Simulation summary

At the DD-PBE0 on HSE06 geometries level, a complex of Ba replacing Hf and interstitial H in baddeleyite-type hafnia (charge 0, spin 1/2, about C1 symmetry, nucleus: O with 1 O at 2.04 Å and 4 Hf at 2.12 to 2.77 Å, with the most spin) (remark: this charge is never the stable one) shows an isotropic ¹⁷O HFCC of -81.1 MHz, an anisotropic ¹⁷O hyperfine coupling constant b (A∥ = a + 2b) of -86.7 MHz, a ¹⁷O quadrupole coupling constant of -7.51 MHz and an integrated spin magnetization in the atom's Voronoi volume of 0.526 electrons.